{"formula": "tetragonal Ta5VCr2", "sg": "I4/mmm", "xc": "HSE06", "density of states within about 0.2 eV of the Fermi level [states/eV per atom]": 0.890}
{"formula": "rhombohedral Zr2GaB", "sg": "R-3m", "case": "under biaxial strain of +1% in the (11-20) plane", "xc": "PBEsol", "density of states within about 0.2 eV of the Fermi level [states/eV per atom]": 0.492, "mean Fermi velocity [10⁵ m/s]": 4.372, "energy relative to the unstrained cell [meV/atom]": 2.303, "mean in-plane stress, positive in tension [GPa]": 2.122}
{"formula": "monoclinic Sr4CuAg3Zn2", "sg": "Cm", "case": "under biaxial strain of +1% in the (001) plane", "xc": "r²SCAN+D3(BJ)", "density of states within about 0.2 eV of the Fermi level [states/eV per atom]": 0.478}
{"formula": "orthorhombic TaPt2Pd", "sg": "Pmmn", "case": "under biaxial strain of +0.8% in the (001) plane", "xc": "vdW-DF-C09", "density of states within about 0.2 eV of the Fermi level [states/eV per atom]": 0.445}
{"formula": "tetragonal ordered CuS0.25Te0.75", "sg": "P4mm", "case": "in the unit cell of Fe4STe3", "xc": "vdW-DF-cx", "density of states within about 0.2 eV of the Fermi level [states/eV per atom]": 0.548}
{"formula": "Co2Ni2PtAl5", "sg": "P2/m", "xc": "LDA", "density of states within about 0.2 eV of the Fermi level [states/eV per atom]": 0.551}
{"formula": "Ti2Ag", "sg": "I4/mmm", "xc": "r2SCAN", "density of states within about 0.2 eV of the Fermi level [states/eV per atom]": 0.590, "mean Fermi velocity [10⁵ m/s]": 3.686}
{"formula": "L12 Fe3Pt", "sg": "Pm-3m", "xc": "r²SCAN+SOC", "remark": "doubtful: the cells may differ in a second way, such as a distortion that only some of them made, so their differences needn't come from the stated change", "density of states within about 0.2 eV of the Fermi level [states/eV per atom]": 0.966}
{"formula": "Sr2PtAl", "sg": "R3m", "xc": "PBEsol", "density of states within about 0.2 eV of the Fermi level [states/eV per atom]": 0.827, "mean Fermi velocity [10⁵ m/s]": 4.082}
{"formula": "Mo5Al2C2N", "sg": "R-3m", "case": "at 15 GPa", "xc": "WC", "density of states within about 0.2 eV of the Fermi level [states/eV per atom]": 0.883}
{"formula": "rocksalt GaTe", "sg": "Fm-3m", "case": "under an applied pressure of 2 GPa", "xc": "optB88-vdW", "density of states within about 0.2 eV of the Fermi level [states/eV per atom]": 0.414, "mean Fermi velocity [10⁵ m/s]": 11.02}
{"formula": "orthorhombic In4NAs3", "sg": "Pmm2", "case": "under biaxial strain of +1.5% in the (001) plane", "xc": "MS2", "density of states within about 0.2 eV of the Fermi level [states/eV per atom]": 0.033}
{"formula": "hexagonal MoN", "sg": "P63/mmc", "case": "+1.6% strain applied along the [1-100] axis", "xc": "LDA", "density of states within about 0.2 eV of the Fermi level [states/eV per atom]": 0.401}
{"formula": "tetragonal Zr2MoGe2", "sg": "P4/mbm", "case": "in the unit cell of Ti2MoGe2", "xc": "AM05", "density of states within about 0.2 eV of the Fermi level [states/eV per atom]": 0.296}
{"formula": "MoNi5Al4", "sg": "P4/mmm", "xc": "LDA", "density of states within about 0.2 eV of the Fermi level [states/eV per atom]": 0.594}
{"formula": "orthorhombic ZrV2N", "sg": "Cmmm", "xc": "MS-B86bl", "density of states within about 0.2 eV of the Fermi level [states/eV per atom]": 0.958, "mean Fermi velocity [10⁵ m/s]": 2.112}